Computed values

NH2/NH-terminated β-Si3N4(0001) (6.0 and 6.0 nm⁻², respectively), reaction N-SiH2(NEt2)* + H → N-SiH(NEt2)* + H2 (hydrogen abstraction by a radical; following N-H* + SiH2(NEt2)2 → N-SiH2(NEt2)* + HNEt2; the grafted Si is bonded to one NH of the surface), slab area 1.50 nm² per cell
functional: HSE06-D3(BJ)//r2SCAN+rVV10 with a CCSD(T) cluster correction
remark: not checked against measurements
reaction energy from separated reactants to separated products: -0.55 eV
energy of the adsorbed products relative to the separated reactants, prior to desorption: -0.62 eV
energy of desorption of the volatile reaction product: 0.07 eV

porous organosilicate glass (SiCOH) with two methyl groups to three Si (modelled as Si27C18O45H54), reaction Si-O + H2 → Si-H + H-O of one molecule with one Si-O bond, at one 1.61 Å bond picked as typical, with the attacked Si bonded to 4 O, and the leaving O to 2 Si at an angle of 143° to the bond
functional: rev-vdW-DF2 on r2SCAN+rVV10 geometries
remark: the same calculation in r2SCAN+rVV10 missed its lab check on reaction energies; the glass is a bond-switching model
ΔE_rxn (vs. free molecule + empty glass, negative = favourable): 1.18 eV

reaction AlH(Cp)* → Al(Cp)* + H* on Al/Ir-terminated IrAl(110)
functional: r2SCAN+rVV10//rev-vdW-DF2
remark: this method puts whole depositions too far uphill
reaction energy at infinite separation of the adsorbed species: -0.35 eV

clean (111) surface of copper, reaction SiH2I2 → SiHI2* + H* at a full inhibitor layer of aniline (bound by aniline → C6H6N* + ½ H2; 5.4 per nm²), less one molecule per cell,, simulation cell cross-section 1.48 nm²
functional: rev-vdW-DF2//r2SCAN+rVV10
remark: not checked against measurements
reaction energy from the separated reactants to the adsorbed products: -0.13 eV

H/Si(100)-(2×1) at one H per dimer atom, reaction Hacac → C5H8O2* (in which the surface's Si-Si bond parts; Hacac = acetylacetone (enol)), simulation cell cross-section 1.18 nm²
functional: optB88-vdW//r2SCAN+rVV10
remark: not checked against measurements
reaction energy from the separated reactants to the adsorbed products: -0.79 eV

reaction Hf(HN(CH3)2)(N(CH3)2)(NH)* → Hf(N(CH3)2)(NH)* + HN(CH3)2* on Hf/N-terminated HfN(100)
functional: r2SCAN+rVV10//rev-vdW-DF2
remark: this method puts whole depositions too far uphill; the program warned about an electronic state
reaction energy at infinite separation of the adsorbed species: -0.09 eV

carbon-depositing step CHNC* → HCN* + C* on the (111) face of molybdenum
functional: optB88-vdW//rev-vdW-DF2
remark: not checked against measurements
reaction energy at infinite separation of the adsorbed species: -0.55 eV

SiHCl(a) → SiH(a) + Cl(a) on the Si-terminated (112) face of the tetragonal polymorph of MoSi2
functional: RPBE//rev-vdW-DF2
remark: not checked against measurements; the surface itself rearranges
reaction energy at infinite separation of the adsorbed species: -0.37 eV

non-crystalline SiO2 with 4.1 surface OH groups per square nanometer, reaction O-H* + HfCp(NMe2)3 → O-Hf(C5H5)(NMe2)2* + HNMe2 (HfCp(NMe2)3 = (cyclopentadienyl)tris(dimethylamido)hafnium) at a full inhibitor layer of acetic acid (bound by AcOH + OH* → C2H3O2* + H2O; 3.4 per nm²), simulation cell cross-section 1.45 nm²
functional: r2SCAN+rVV10
remark: not checked against measurements; one patch of a glass that a learned potential made; the slab has a lower form
reaction energy from the separated reactants to the adsorbed products: -0.30 eV
reaction energy from the separated reactants to the separated products: -0.39 eV

a-La2Si2O7, reaction La-O + H2O → La-OH + H-O of one molecule with one La-O bond, minimum from a search over such bonds
functional: PBE0-D3(BJ) on r2SCAN+rVV10 geometries
remark: the same calculation in r2SCAN+rVV10 missed its lab check on reaction energies; a learned potential made the glass; the search is unsure in glasses with a metal; the attacked bond doesn't fully break
ΔE_rxn (vs. free molecule + empty glass, negative = favourable): -1.79 eV

the reaction Co(tmeda)* → Co* + tmeda* on Si-terminated CoSi2(111) precovered with 2.7 Co per nm², 1.12 nm² cell, tmeda: tetramethylethylenediamine
functional: rev-vdW-DF2
remark: this method puts whole depositions too far uphill
reaction energy at infinite separation of the adsorbed species: 0.03 eV

the reaction AlH2F* → AlHF* + H* on Al/Rh-terminated RhAl(110)
functional: rev-vdW-DF2
remark: this method puts whole depositions too far uphill; a bond is so stretched that an adsorbate may be little more than its pieces
reaction energy at infinite separation of the adsorbed species: -0.17 eV

otherwise pristine Si(001)-2×1 surface except for one C atom located just underneath the site, reaction SiH2* → SiH* + H* (decomposition of an adsorbed fragment; the group's H moves to a surface Si atom that is bonded to its site) bridging neighbouring atoms of two dimers in one row (Si and Si), periodic surface cell, 2.36 nm²
functional: rev-vdW-DF2//r2SCAN+rVV10
remark: not checked against measurements
reaction energy to the product, at the best site found: -0.75 eV

reaction H2* + F* → HF* + H* on Si-terminated C54-TiSi2(111)
functional: optB88-vdW//rev-vdW-DF2
remark: not checked against measurements
reaction energy at infinite separation of the adsorbed species: 0.81 eV

reaction Al(N(CH3)2)2* → Al(N(CH3)2)* + N(CH3)2* on Al-terminated θ-CuAl2(001)
functional: RPBE//rev-vdW-DF2
remark: this method puts whole depositions too far uphill
reaction energy at infinite separation of the adsorbed species: 0.31 eV

the reaction AlCl2* → AlCl* + Cl* on Co(0001)
functional: rev-vdW-DF2
remark: this method puts whole depositions too far uphill
reaction energy at infinite separation of the adsorbed species: -0.30 eV

the reaction (CH3)2NNH2* → N(CH3)2* + NH2* on Ru(0001)
functional: RPBE//rev-vdW-DF2
remark: not checked against measurements
reaction energy at infinite separation of the adsorbed species: -1.33 eV

non-crystalline Al2O3 with 7.2 surface OH groups per square nanometer, reaction [C4H7O2]* + Mo(CO)6 → [C4H7O2]Mo(CO)5* + CO at a full inhibitor layer of butanoic acid (bound by nPrCOOH + OH* → C4H7O2* + H2O; 4.5 per nm²), less one molecule per cell,, simulation cell cross-section 1.11 nm²
functional: rev-vdW-DF2//r2SCAN+rVV10
remark: not checked against measurements; one patch of a glass that a learned potential made; the reference layer relaxed to a lower form; the slab has a lower form
reaction energy from the separated reactants to the adsorbed products: 0.60 eV
reaction energy from the separated reactants to the separated products: 0.63 eV

clean (110) surface of tungsten, reaction HfCp2Me2 → Hf(C5H5)2Me* + Me* (HfCp2Me2 = bis(cyclopentadienyl)dimethylhafnium) at a full inhibitor layer of pyridine (bound by pyridine → C5H4N* + ½ H2; 4.7 per nm²), less one molecule per cell,, simulation cell cross-section 1.48 nm²
functional: optB88-vdW//r2SCAN+rVV10
remark: not checked against measurements; a product has no bond to the surface, and might desorb
reaction energy from the separated reactants to the adsorbed products: 0.44 eV

splitting of chemisorbed HCl into chlorine and hydrogen adatoms on Rh(111) pre-covered by chlorine at 4.0 atoms/nm², cell cross-section 1.01 nm^2
functional: r2SCAN+rVV10//rev-vdW-DF2
remark: not checked against measurements; an adsorbed state may be short-lived; the slab's lower magnetic state isn't used
reaction energy at infinite separation of the adsorbed species: -1.13 eV

surface step CH2C(C)CCH(ads) → CH2CC(ads) + CHC(ads) on CsCl-structured RuSi(110) with mixed Ru/Si termination
functional: optB88-vdW//rev-vdW-DF2
remark: not checked against measurements
reaction energy at infinite separation of the adsorbed species: 0.25 eV

C2H4(ads) → 2 CH2(ads) on Mo3Si(110) with Si termination
functional: r2SCAN+rVV10//rev-vdW-DF2
remark: not checked against measurements
reaction energy at infinite separation of the adsorbed species: 0.22 eV

the reaction SiHF2* → SiF2* + H* on Si-terminated IrSi(011) (axes b < a < c)
functional: RPBE//rev-vdW-DF2
remark: not checked against measurements
reaction energy at infinite separation of the adsorbed species: -0.24 eV

fluorinated silica glass (SiOF) at 7 at.% F (simulated as Si36F8O68), reaction Si-F + H2O → Si-OH + HF of one molecule with one Si-F bond, at one Si–F bond of length 1.58 Å chosen for a low saddle-point energy, with nearest neighbours 1 F and 3 O for the attacked atom and 1 Si for the leaving atom
functional: rev-vdW-DF2 on r2SCAN+rVV10 geometries
remark: the same calculation in r2SCAN+rVV10 missed its lab check on reaction energies; the glass is a bond-switching model
E_products − E_reactants (free molecule and empty glass as reactants, byproduct removed to the gas phase): 0.27 eV